Calculated properties

* Mg6SbAs3 [#8], neutral magnesium vacancy (V_Mg) (site 1 of 6), 30 atoms per supercell, pure elements as reference: DFT (PBE) E_form 1.96 eV
* Hg2Zn2Se2TeS(11-20) surface [#160], 8.6 Å thin film: DFT-LDA (remark: doubtful: it includes the strain energy of another functional's geometry) γ_surf 0.24 J/m^2
* Ga2Al3As2Sb3 [Cm]: DFT (PBE) cell parameter a 22.21 Å, unit cell dimension b 4.273 Å, lattice constant c 6.006 Å, density 4.451 g/cc, average nearest-neighbor distance 2.564 Å, β (conventional cell) 105.7 deg
* Pt4S4Se3Te [P1], neutral Se-on-Pt antisite (next to 4 S and 2 Se), 24-atom cell, from the pure elements: SevenNet-l3i5 (machine-learned potential) (remark: doubtful: it includes the strain energy of another functional's geometry) E_form 1.71 eV